Compound & Theory & Shortest distance to an Cu atom at the most stable adsorption site [Å] & Vertical adatom height in the most favourable adsorption site, referenced to the clean surface's outermost atom [Å] & Bader charge at the preferred adsorption site [e] & Magnitude of the adatom's Hirshfeld magnetic moment (spin only) at the lowest-energy site [μB] \\
\hline
O adatom on Cu(110) & r2SCAN+rVV10 & 1.99 & 0.61 & -1.09 & 0.00 \\